DFT results

RPBE//rev-vdW-DF2 predicts that COOH on Ru(0001) with preadsorbed ethylbenzene (1.3 molecules/nm²) (1.59 nm² cell, PhEt: ethylbenzene) (remark: the same calculation in rev-vdW-DF2 missed its lab check on clean surfaces; the clean surface's cell may differ in width) has a change in adsorption energy relative to the clean surface (positive = weaker binding) of -0.13 eV. r²SCAN+rVV10 gives zinc- and tin-codoped wurtzite GaN, with 12.5% and 12.5% of cation sites occupied, respectively (stress-free, one quasi-random Ga36Zn6Sn6N48 cell) a V/N_cation of 23.66 Å³, an axial ratio of 1.625 and a mean dimensionless internal parameter, u of 0.3776. PBE0-D3(BJ)//ωB97X-D3(BJ) predicts that the process OsCl3(g) + e⁻ → OsCl2(g) + Cl⁺(g) + 2e⁻ (remark: not checked against measurements) has a 0 K thermochemical limit for the reaction of 16.22 eV. HSE06 gives substitutional Mg on the Sn site in freestanding 1T-SnS2 monolayer (remark: the defect holds the carrier little better than the perfect sheet does; the same atoms are lower as another defect; a charge is only barely stable; such values missed their lab check) a (+2/+1) CTL above the VBM of 0.15 eV, a (+2/+1) CTL below the CBM of 2.37 eV and a CTL (+2/+1) w.r.t. vacuum of -7.29 eV.